Computed values

HfSn3Te6S2, sheet; LDA (remark: doubtful: it includes the strain energy of another functional's geometry); alloy formation energy referenced to the corresponding HfSn₃S₈ and HfSn₃Te₈ sheets: -2.230 meV atom⁻¹